Computed values

LDA run on Ru₄NiRh₃P₄ (ruthenium nickel rhodium phosphide) (space group P4̄3m) (remark: doubtful) finished: electronic density of states near the Fermi level (within about 0.4 eV) = 0.756 states/eV per atom